Calculated properties

- CoMnF6 (R-3): r2SCAN+U formation enthalpy -2.49 eV atom⁻¹
- EuPt2Al2 (P4/nmm): r²SCAN formation enthalpy -1.12 eV atom⁻¹